Simulation summary

DD-r²SCANH predicts that ZrNaPO5 in No. 15 ((001) biaxial strain, ε = +1.2%) has a strong-absorption onset (α = 10 μm⁻¹) of 7.911 eV, a reflectivity at 589 nm of 6.044 %, a refractive index n (λ = 589 nm) of 1.652, an optical constant k at λ = 589 nm of 0.000, a refractive index n (λ = 193 nm) of 1.853 and an optical constant k at λ = 193 nm of 0.000.
r2SCAN meta-GGA predicts that Ni2B in I4/mcm has a near-Fermi-level density of states (DOS, window half-width ≈ 0.2 eV) of 0.585 states/eV per atom.